Computed values

LAK on r2SCAN geometries gives Ti-doped 4H-SiC (P6₃mc, 1.3×10²¹ cm⁻³, 2.78% of C sites substituted) (periodic supercell, dopant charge state q = 0, k site next to 4 Si, undoped r2SCAN cell parameters, site point group Cs, SOC not included) (remark: not checked against measurements) a calculated mean energy of the second-lowest Ti d level in the gap (above the valence band edge) of 2.02 eV, a calculated bottom of the second-lowest Ti d level in the gap (above the valence band edge) of 1.82 eV, a calculated top of the second-lowest Ti d level in the gap (above the valence band edge) of 2.13 eV, a filling of the second-lowest Ti d level in the gap of 100 % and a share on Ti of the second-lowest Ti d level in the gap of 48 %.